With r2SCAN ΔSCF on r2SCAN+rVV10 geometries, we obtain for a surface Ru atom (bonded to 2 H and 9 Ru; level with the adsorbate-free surface's top heavy atom; one of 3 alike) beside reacted SiMe2(NMe2)2 (turned into C6H19N2Si (with H from the slab, with no bond to the surface)) on Ru(0001), with a full layer of H in fcc hollows (coverage 0.99 per nm²) (remark: its lab check passed, but had no case like this; other products may be lower) a core-level Ru 3d5/2 binding energy (from the Fermi level, calibrated to one measured line) of 279.72 eV, a core-level Ru 3d5/2 binding-energy shift (relative to the substrate's own line) of -0.28 eV, an initial-state part of the Ru 3d5/2 shift (relative to the substrate's own line) of -0.22 eV and a final-state (screening) part of the Ru 3d5/2 shift (relative to the substrate's own line) of -0.06 eV.